Simulation summary

Calculations on amorphous In70Mg30 oxide with r²SCAN+rVV10 (remark: a learned potential made the glass; this method failed its lab check; its conductivities tend to be low) yield a Allen-Feldman thermal conductivity (100 K) of 0.433 W/(m K), a Allen-Feldman thermal conductivity (150 K) of 0.587 W/(m K), a Allen-Feldman thermal conductivity (200 K) of 0.697 W/(m K), a Allen-Feldman thermal conductivity (250 K) of 0.773 W/(m K), a Allen-Feldman thermal conductivity (400 K) of 0.886 W/(m K) and a Allen-Feldman thermal conductivity (500 K) of 0.919 W/(m K).
Calculations on amorphous Ag11Se60S29 with r²SCAN+rVV10 (remark: a learned potential made the glass) yield a density of 4.248 g/cm³, a Young's modulus of 16.498 GPa, a mean coordination of 2.506, a mean bond length of 2.406 Å and a formation energy of 0.102 eV/atom.